First-principles data

Calculations on wurtzite GaN co-doped with Zn (4.17% of cation sites) and Zr (4.17% of cation sites) (cell and ions relaxed to zero stress, one Ga$_{44}$Zn$_2$Zr$_2$N$_{48}$ SQS cell, single ferroelectric domain) with r2SCAN+rVV10 (remark: not checked against measurements) yield a piezoelectric tensor component e$_{33}$ of 0.92 C/m², a piezoelectric tensor component e$_{31}$ of -0.46 C/m², a piezoelectric tensor component e$_{15}$ of -0.31 C/m² and an effective piezoelectric stress coefficient e$_{31}$,f of a clamped film of -0.71 C/m².
With PBEsol + Boltzmann transport with a constant mean free path, we obtain for Ca1 In4 Ir1 [Pmma] (crystal structure from r²SCAN, cell edges b, c, a in order of increasing length) (remark: the same calculation in r2SCAN missed its lab check) a Hall carrier density at 295 K from the absolute value of the average Hall coefficient of 0.906 ×10²² cm⁻³ and a Hall mobility μ$_H$ at 295 K per nanometer of mean free path of 2.34 cm²/Vs.
With ωB97M-V//ωB97X-D3(BJ), we obtain for the gas-phase reaction Hf(CH3O)(MeCp)2(CH3) + cyclo[NHSiH2NHSiH2] → Hf(NHSiH2NHSiH2CH3)(CH3O)(MeCp)2 (second reactant: a molecular model of a silazane ring of two Si; surface modeled: silicon nitride) (remark: not checked against measurements; a structure keeps a stray imaginary mode) a ΔH$_r$(T = 298 K) of -141.4 kJ mol⁻¹, a reaction Gibbs energy Δ$_r$G at 100 °C and 1 bar of -74.0 kJ mol⁻¹, a reaction Gibbs energy Δ$_r$G at 200 °C and 1 bar of -55.1 kJ mol⁻¹, a reaction Gibbs energy Δ$_r$G at 300 °C and 1 bar of -36.2 kJ mol⁻¹ and a reaction Gibbs energy Δ$_r$G at 400 °C and 1 bar of -17.4 kJ mol⁻¹.
Calculations on the reaction C2H2(g) → C2H2* (addition to dangling bonds; one C atom bonds to each site) at the two atoms of one dimer (bare Ge and bare Ge) on clean Si(001)-(2×1) surface (2.36 nm² surface cell) with RPBE//r2SCAN+rVV10 (remark: r2SCAN+rVV10 missed its lab check on barriers) yield an E$_a$ (relative to the adsorbed state) of 0.22 eV, an apparent activation energy (TS relative to the separated reactants) of 0.13 eV and a barrier for the reverse reaction of 1.37 eV.
With transition-state theory on r2SCAN+rVV10, we obtain for the reaction PCl3 → PCl2* + Cl* (opening one of the surface's Si-Si bonds) on Si(100)-2×1:H, with a single H on every dimer atom (surface cell area 1.18 nm², p = 10 Pa) (remark: this method missed its lab check on sticking probabilities; with estimated vibrations) a log₁₀ of the net reaction rate per surface site (s⁻¹) at 150 °C, side reactions ignored of -14.8, a log₁₀ of the net reaction rate per surface site (s⁻¹) at 250 °C, side reactions ignored of -12.0, a log₁₀ of the net reaction rate per surface site (s⁻¹) at 350 °C, side reactions ignored of -10.1 and a log₁₀ of the net reaction rate per surface site (s⁻¹) at 450 °C, side reactions ignored of -8.7.
Calculations on aqueous [MoO2(C6H5O2)(OH)(H2O)] (octahedral, singlet, ligand bound by 1 phenolic O and 1 phenolic OH, protonated at coordinated phenolic O; ligand, in any protonation state: catecholate) with B3LYP-D4/C-PCM with 12 explicit outer waters yield a mean bond length from Mo to the ligand's phenolic O of 1.983 Å, a mean bond length from Mo to the ligand's phenolic OH of 2.337 Å, a d$_{avg}$(Mo=O) of 1.716 Å, a mean molybdenum–oxygen distance for coordinated OH⁻ of 1.895 Å, an average Mo–O distance to the coordinated water molecules of 2.297 Å and a total number of HBs donated to the outer solvating waters of 4.
Calculations on the dissociation of SiH$_2$N(C(CH$_3$)(NCH$_3$))(CH$_3$)* into Me-amd* and SiH$_2$* on Cu(111) (Me-amd: N,N'-dimethylacetamidinate) with RPBE//rev-vdW-DF2 (remark: not checked against measurements) yield an energy change of the surface reaction, each species adsorbed on its own of 0.58 eV.
Calculations on HfO$_2$ with the monoclinic P21/c structure and dual cation substitution by Sc (6.25%) and Ta (6.25%) (0 GPa, Hf$_{28}$Sc$_2$Ta$_2$O$_{64}$ quasirandom supercell, single configuration) with r2SCAN+rVV10 yield an effective coordination number (ECN) of O of 3.4 and an average bond length of O of 2.120 Å.